| formula | space group | theory | result |
|---|---|---|---|
| sodium gold antimonide Na5AuSb2 | R-3m, no. 166 | DFT-r2SCAN | formation energy per atom -0.56 eV atom⁻¹ |
| silver magnesium platinum oxide AgMgPt2O6 | Cmmm, no. 65 | DFT-r2SCAN | total magnetic moment per atom 0.00 Bohr magnetons per atom |
| CrTiO3 | C2 | r²SCAN+U | D_calc 4.77 g/cm3 |
| rubidium chromium hydride RbCrH4 | P4/mmm, no. 123 | DFT-r2SCAN | formation energy per atom -0.14 eV atom⁻¹ |